Calculated properties

Task: estimate the ωB97X-D3(BJ) result for gaseous V(O)Et3⁻ (doublet, anion of: triethyloxovanadium).
Answer: max. bond angle C-V-O 117 °